Simulation summary

β-Si<sub>3</sub>N<sub>4</sub>(0001) (NH<sub>2</sub>: 6.0 nm⁻², NH: 6.0 nm⁻²), band of the antisymmetric N-H stretch of weakly hydrogen-bonded NH2 bonded to Si (4 modes per cell) at the reacting site before the step N-H* + SiMe3(NMe2) → N-SiMe2(NMe2)* + CH4, 1.5 nm² cell
functional: r²SCAN+rVV10
remark: not checked against measurements
infrared intensity per cell for polarization perpendicular to the surface: 14 km/mol

gas-phase bond fission of SeHBr yielding SeBr + H
functional: PBE0-D3(BJ)//ωB97X-D3(BJ)
remark: not checked against measurements
0 K bond dissociation energy: 2.89 eV

reaction TaBr5(g) + 13/4 SiHCl3(g) + 13/4 H2(g) → TaSi2(s) + 5/4 SiBr4(g) + 39/4 HCl(g)
functional: ωB97M(2) with measured sublimation enthalpies and rev-vdW-DF2's formation energy of the solid
remark: the same calculation in ωB97M-V missed its lab check
change in enthalpy on reaction, ΔH, at 298 K: 6.02 eV

isolated neutral S–Mo atom pair, lowest electronic state found, spin-unrestricted
functional: scalar-relativistic r²SCAN
remark: spin-contaminated, so the true ground state's may differ
difference between the numbers of majority- and minority-spin electrons at 1.4 Å: 0.00
difference between the numbers of majority- and minority-spin electrons at 1.5 Å: 0.00
difference between the numbers of majority- and minority-spin electrons at 1.6 Å: 0.00

isolated neutral B–Xe atom pair, lowest electronic state found, spin-unrestricted
functional: scalar-relativistic MP2
remark: unlike r2SCAN's
difference between the numbers of majority- and minority-spin electrons at 1.2 Å: 1
difference between the numbers of majority- and minority-spin electrons at 1.3 Å: 1
difference between the numbers of majority- and minority-spin electrons at 1.4 Å: 1
difference between the numbers of majority- and minority-spin electrons at 1.5 Å: 1
difference between the numbers of majority- and minority-spin electrons at 1.6 Å: 1

bare Mo(110), MoO2Cl2 adsorbed on a full inhibitor layer of methanesulfonic acid (bound by MeSO3H → CH3SO3* + ½ H2; 5.9 per nm²), 1.54 nm² cell
functional: transition-state theory on rev-vdW-DF2//r²SCAN+rVV10
remark: not checked against measurements; with estimated vibrations
log10 k<sub>des</sub> (k<sub>des</sub> in s⁻¹) for desorption of the intact molecule at 250 °C: 11.7

alpha-quartz SiO2 (P3221), Cr on Si's site
functional: r2SCAN
number of unpaired electrons in the +2 charge state: 0.0
number of unpaired electrons in the +1 charge state: 1
number of unpaired electrons in the 0 charge state: 2
number of unpaired electrons in the -1 charge state: 3
number of unpaired electrons in the -2 charge state: 4
local magnetic moment on the Cr atom in charge state +1, within its PAW sphere: 0.93 μB

bare Ru(0001) surface, reaction Ru(dmpd)2 → C14H21Ru* + H* (by C-H scission; Ru(dmpd)2 = bis(2,4-dimethylpentadienyl)ruthenium) at a full inhibitor layer of (dimethylamino)trimethylsilane (bound by SiMe3(NMe2) → SiC5H14N* + ½ H2; 1.9 per nm²), 1.57 nm² cell, gas at 10 Pa
functional: transition-state theory on r²SCAN+rVV10
remark: not checked against measurements; an unconfirmed saddle; assumes that the H is carried off; the inhibitors move aside, over an unknown barrier; with estimated vibrations
lg(r<sub>net</sub> / s⁻¹) per site, competing pathways excluded, T = 150 °C: -5.7
lg(r<sub>net</sub> / s⁻¹) per site, competing pathways excluded, T = 250 °C: -5.2
lg(r<sub>net</sub> / s⁻¹) per site, competing pathways excluded, T = 350 °C: -4.8

bare NiSi(010), in the setting Pnma, whose b is the shortest axis, full inhibitor layer of butanethiol (bound by BuSH → C4H9S* + H*), 1.13 nm² cell, 4.4 molecules per nm²
functional: r²SCAN+rVV10
remark: the slab has a lower form
Φ: 3.22 eV

dissociation of adsorbed SiH<sub>2</sub>Cl<sub>2</sub> into adsorbed SiHCl<sub>2</sub> and adsorbed H on the Ru/Si-terminated (110) surface of CsCl-type RuSi
functional: rev-vdW-DF2
remark: this method missed its lab check; it probably has a faster way to split
transition-state energy relative to the adsorbed reactant: 0.29 eV
TS energy vs. gas-phase reactant: -1.40 eV

zinc-blende InP (F-43m), As on P's site, neutral
functional: r²SCAN + T-matrix and Boltzmann transport
remark: this method missed its lab check
κ<sub>L</sub> at 300 K with 1 × 10¹⁷ defects/cm³: 64.2 W m-1 K-1
k<sub>L</sub> (300 K, defect conc. 1e18 cm⁻³): 63.6 W m-1 K-1
lattice thermal conductivity at 300 K for a defect concentration of 1 × 10¹⁹ cm⁻³: 59.4 W m-1 K-1
300 K lattice thermal conductivity at a defect density of 1E20 cm-3: 42.2 W m-1 K-1
κ<sub>ph</sub> (T = 300 K, n<sub>def</sub> = 1 × 10²¹ cm⁻³): 22.0 W m-1 K-1

amorphous In-Ga-Zn oxide (In:Ga:Zn = 1:1:2), O atom (bonded to 2 Ga and 1 Zn at 1.87 to 1.91 Å), defect-free, quenched sample 6
functional: r²SCAN with semicore states
remark: such values missed their lab check; a learned potential made the glass
¹⁷O quadrupolar coupling constant C_Q: 6.83 MHz

Au (Fm-3m), substrate-free layer, 0.62 nm thick, parallel to the (100) plane, 3 atomic layers, 300 K, current along [011], by projection on atomic spheres
functional: r2SCAN
ballistic conductance projected onto layer 1 from the top, normalized to the total: 33.2 %
ballistic conductance projected onto layer 2 from the top, normalized to the total: 33.5 %

bilayer-stepped 4H-SiC(000-1):H surface, reaction NH3(g) + H* → NH2* + H2(g) (exchange with a surface group; the two bonds swap partners) at a surface Si atom at a step's edge, 2.62 nm² cell
functional: r²SCAN+rVV10
net Bader charge of the reacting Si atom at the saddle point: 2.89 e
net Bader charge of the reacting N atom at the saddle point: -1.38 e

isolated O⁰–O⁰ atom pair, lowest electronic state found, head-on collision, by centre-of-mass energy
functional: scalar-relativistic Hartree-Fock
remark: not checked against measurements
r<sub>min</sub>(E = 1 eV): 0.985 Å
r<sub>min</sub>(E = 3 eV): 0.940 Å
r<sub>min</sub>(E = 10 eV): 0.852 Å
r<sub>min</sub>(E = 100 eV): 0.571 Å
r<sub>min</sub>(E = 300 eV): 0.416 Å
r<sub>min</sub>(E = 1000 eV): 0.2494 Å

an isolated pair of neutral V and Ag atoms, lowest electronic state found, classical scattering by the repulsive part of the potential, by centre-of-mass energy
functional: scalar-relativistic Hartree-Fock
remark: not checked against measurements
elastic momentum-transfer cross section Q<sub>m</sub> at 100 eV: 4.13 Å²
elastic momentum-transfer cross section Q<sub>m</sub> at 300 eV: 2.51 Å²
elastic momentum-transfer cross section Q<sub>m</sub> at 1000 eV: 1.38 Å²
elastic momentum-transfer cross section Q<sub>m</sub> at 3000 eV: 0.722 Å²

reaction chain-C6* → CCCCC* + C* on Al/Co-terminated CoAl(110), chain-C6: a chain of bare carbon atoms
functional: harmonic transition-state theory on rev-vdW-DF2
remark: this method missed its lab check on barriers
log10 of the forward rate coefficient in s⁻¹ at 200 °C: -2.1
log10 of the forward rate coefficient in s⁻¹ at 300 °C: 0.4
log10 of the forward rate coefficient in s⁻¹ at 400 °C: 2.2
log10 k<sub>b</sub> (s⁻¹ per site, unit coverages) at 300 °C: 2.0

pseudomorphic Hf/W(100)
functional: RPBE
remark: the same calculation in r2SCAN+rVV10 missed its lab check on wetting; the program warned about an electronic state
energy per atom to bury the first monolayer beneath the top substrate layer: 1.87 eV

vitreous Si<sub>4</sub>O<sub>5</sub>N<sub>2</sub>, one Cl2 molecule, at one cell's bottleneck, in a ring of 8 Si, 4 N and 4 O atoms, centred 1.91 Å from the nearest atom of the undisturbed glass, closest contact Cl to O 2.50 Å
functional: PBE0-D3(BJ) on r²SCAN+rVV10 geometries
remark: not checked against measurements; a learned potential made the glass; for the intact gas, which may also react with the glass
permeation barrier (highest point on the lowest-barrier path through the glass, relative to the free gas): 4.16 eV
migration barrier from the lowest-energy site to the highest saddle point on the most favorable path through the glass: 4.28 eV

β-Ga<sub>2</sub>O<sub>3</sub> (C2/m), Se replacing O (Se<sub>O</sub>), in its lowest form at each charge
functional: HSE06
remark: not checked against measurements
(+2/0) charge transition level above the VBM at -1.5% hydrostatic volume change: 1.712 eV
(+2/0) charge transition level above the VBM at +1.5% hydrostatic volume change: 1.687 eV
Fermi level above E<sub>V</sub> at which the stable charge state changes between +2 and 0, with -2% biaxial strain in the (001) plane: 1.734 eV
Fermi level above E<sub>V</sub> at which the stable charge state changes between +2 and 0, with +2% biaxial strain in the (001) plane: 1.574 eV
defect level E(+2/0) − E<sub>v</sub>, uniaxially stressed along [100] to -1% strain: 1.719 eV
defect level E(+2/0) − E<sub>v</sub>, uniaxially stressed along [100] to +1% strain: 1.675 eV

freestanding (110)-oriented ZrO<sub>2</sub> thin film 8 cation layers thick, cut from the ferroelectric orthorhombic Pca2_1 phase, polar axis c, at +3% biaxial strain, bare
functional: r²SCAN+rVV10
remark: not checked against measurements
average cation Bader charge in cation layer 1 from the surface (averaged over both surfaces): 2.59 e
average cation Bader charge in cation layer 2 from the surface (averaged over both surfaces): 2.67 e
average cation Bader charge in cation layer 3 from the surface (averaged over both surfaces): 2.68 e
average cation Bader charge in cation layer 4 from the surface (averaged over both surfaces): 2.68 e

gaseous Si(OH)(OtBu)2, name: bis(tert-butoxo)(hydroxo)silicon
functional: r²SCAN-D4//ωB97X-D3(BJ)
remark: not checked against measurements
first vertical ionization energy: 7.18 eV
IP_ad: 5.81 eV
vertical electron affinity (VEA): 0.23 eV
adiabatic electron affinity (AEA): 1.11 eV
VDE (anion): 1.95 eV

SiH<sub>3</sub> on Si(100)(2×1) with a single OH and a single H on each dimer, the OH groups aligned on one side of the row, coverage 0.85 per nm², reacted: SiOH4 (with OH from the surface, unbound)
functional: RPBE-D3//r²SCAN+rVV10
remark: not checked against measurements; other products may be lower
energy of reactive adsorption from the gas phase, negative for exothermic adsorption: -0.98 eV

gas-phase reaction MoCl5 + Si(OH)(CH3)(OSiH3)2 → Mo(OSi(CH3)(OSiH3)2)Cl4 + HCl, second reactant: a molecular model of a silanol beside a methyl; surface modeled: a low-k organosilicate
functional: ωB97X-D3(BJ)
entropy of activation at 298 K and 1 bar (doublet pathway, from separated reactants): -221.7 J/(mol K)
vibrational zero-point component of Δ‡H on the doublet PES referenced to the separated reactants: -7.3 kJ/mol